First-principles data

Formula & Symmetry & Method & Result \\
\hline
TaNb2Mo & I4/mmm & r2SCAN & incompressibility 201 GPa \\
tetragonal Zr$_{4}$CoAu & P4/mcc, #124 & r2SCAN & per-atom electron population of the occupied Zr(4d) states 3.1; DOS-weighted average of E − E$_{F}$ over occupied Zr 4d states -1.51 eV; per-atom electron population of the occupied Co(3d) states 7.9; DOS-weighted average of E − E$_{F}$ over occupied Co 3d states -2.05 eV; per-atom electron population of the occupied Au(5d) states 9.5; DOS-weighted average of E − E$_{F}$ over occupied Au 5d states -5.63 eV \\
Bi2ZnMnO6 & P4mm & r2SCAN+U & EFG V$_{zz}$ (Bi) -20.0 ×10²¹ V/m²; EFG asymmetry parameter η at the Bi site 0.70; unsigned quadrupole coupling constant (QCC) of Bi 204 MHz; highest nuclear quadrupole resonance frequency of bismuth 32.6 MHz; EFG V$_{zz}$ (Zn) -5.05 ×10²¹ V/m²; EFG asymmetry parameter η at the Zn site 0.00 \\
trigonal KAlCr$_{2}$O$_{8}$ & P$\bar{3}$m1, #164 & r2SCAN & energy above the convex hull 0.0 meV per atom; E$_{coh}$ per atom 5.07 eV per atom; density 2.84 g/cm^3 \\